DFT results

compound & case & functional & remark & dissociation energy at 0 K [eV] \\
\hline
gas-phase fragmentation of BH(NH2)⁺ to H⁺ and neutral B(NH2) & - & ωB97M-V//ωB97X-D3(BJ) & not checked against measurements & 9.53 \\
the gas-phase dissociation RuCl2(CO)3⁻ → RuCl(CO)3⁻ + Cl & - & ωB97M-V//ωB97X-D3(BJ) & not checked against measurements & 3.09 \\
gas-phase dissociation RuMeF2⁻ → RuF2⁻ + CH3 & - & ωB97M-V//ωB97X-D3(BJ) & not checked against measurements & 1.90 \\
gas-phase dissociation HMe-amd⁺ → Me-amd⁺ (rearranged) + H & parent molecule: N,N'-dimethylacetamidine & ωB97M-V//ωB97X-D3(BJ) & not checked against measurements & 4.37 \\
gas-phase dissociation V(iPr)Cl3⁻ → V(iPr)Cl2 + Cl⁻ & - & ωB97M-V//ωB97X-D3(BJ) & not checked against measurements & 3.04 \\
breakup of free TiCl(OH)⁺ into the OH⁺ fragment ion and its neutral partner TiCl & - & ωB97M-V//ωB97X-D3(BJ) & not checked against measurements & 10.79 \\
breakup of free Mn(CO)5⁺ into the CO⁺ fragment ion and its neutral partner Mn(CO)4 & - & ωB97M-V//ωB97X-D3(BJ) & not checked against measurements; the double hybrid and the other functionals disagree; far from the other functionals; a ground state's spin is unsure & 8.85 \\
breakup of free GaCl(OH2)⁺ into the H2O⁺ fragment ion and its neutral partner GaCl & - & ωB97M-V//ωB97X-D3(BJ) & not checked against measurements & 4.11 \\
FeF(CO)2⁺ formation via neutral loss of CO from FeF(CO)3⁺ in the gas phase & - & ωB97M-V//ωB97X-D3(BJ) & not checked against measurements & 0.80 \\
gas-phase dissociation W(CO)5(CNMe)⁺ → W(CO)4(CNMe) + CO⁺ & CNMe: methyl isocyanide & ωB97M-V//ωB97X-D3(BJ) & not checked against measurements; far from the other functionals & 8.88 \\
the gas-phase dissociation GeHMeCl2⁻ → GeHCl2⁻ + CH3 & - & ωB97M-V//ωB97X-D3(BJ) & not checked against measurements & 1.12 \\
reaction RhH2F⁺(g, rearranged) → RhH2(g) + F⁺(g) & - & ωB97M-V//ωB97X-D3(BJ) & not checked against measurements; a ground state's spin is unsure & 11.77 \\
gas-phase dissociation InH3(NH3)⁺ (in loosely held pieces) → InH2(NH3)⁺ + H & - & ωB97M-V//ωB97X-D3(BJ) & not checked against measurements & 0.79 \\
anion fragmentation (InCl(OH)⁻ → InCl + OH⁻, gas phase) & - & ωB97M-V//ωB97X-D3(BJ) & not checked against measurements & 2.85 \\
gas-phase elimination of an atomic bromine anion from SiFClBr2⁻ to leave SiFClBr & - & ωB97M-V//ωB97X-D3(BJ) & not checked against measurements & 1.72 \\
ZrCl2(OSiH3)⁺ + Cl dissociation pathway of isolated ZrCl3(OSiH3)⁺ & - & ωB97M-V//ωB97X-D3(BJ) & not checked against measurements & 1.40 \\
breakup of free AcOH⁺ into the OH⁺ fragment ion and its neutral partner CH3CO & parent molecule: acetic acid & ωB97M-V//ωB97X-D3(BJ) & not checked against measurements & 7.19 \\
the gas-phase dissociation GaCl2(NH2)⁻ → GaCl(NH2)⁻ + Cl & - & ωB97M-V//ωB97X-D3(BJ) & not checked against measurements & 3.15 \\
gas-phase dissociation SiMe3(OiPr)⁺ → SiMe2(OiPr)⁺ + CH3 & - & ωB97M-V//ωB97X-D3(BJ) & not checked against measurements & 0.66 \\
the gas-phase dissociation ZnEt2(AsH3)⁺ → ZnEt2 + AsH3⁺ & - & ωB97M-V//ωB97X-D3(BJ) & not checked against measurements & 2.21 \\
the gas-phase dissociation B(NH2)⁺ → B⁺ + NH2 & - & ωB97M-V//ωB97X-D3(BJ) & not checked against measurements & 4.91 \\
bond cleavage in isolated Zn(SiH3)2⁻ giving Zn(SiH3)⁻ + SiH3 & - & ωB97M-V//ωB97X-D3(BJ) & not checked against measurements & 2.00 \\
gas-phase fragmentation of AlHBr⁺ to Br⁺ and neutral AlH & - & ωB97M-V//ωB97X-D3(BJ) & not checked against measurements & 7.27 \\
gas-phase dissociation PMe2⁻ → PMe⁻ + CH3 & - & ωB97M-V//ωB97X-D3(BJ) & not checked against measurements & 2.92 \\